DFT results

Al2O3(100) [C2/m]/BaS(100) [Fm-3m] heterojunction
functional: r2SCAN+rVV10 with HSE06 band edges
VBM of the film relative to the substrate: -2.67 eV
CBM of the film relative to the substrate: 0.904 eV

Fm-3m CeO2(110) on Pm-3m SrTiO3(110)
functional: r2SCAN+rVV10
ideal work of separation: 1.27 J/m²
minimum interfacial distance: 2.27 Å
dipole-induced potential shift at the interface: -1.03 eV